{"formula": "alpha-quartz SiO2", "sg": "P3221", "case": "C on O's site next to N on O's site, charge +1, atom: N with 1 C at 1.33 Å and 2 Si at 1.84 to 1.89 Å, part of the defect", "xc": "PBEsol ΔSCF on r²SCAN geometries", "remark": "such values missed their lab check; less sure, as charge may have moved towards the hole", "ΔEB(N 1s) relative to N_O (q = -1) [eV]": 6.73}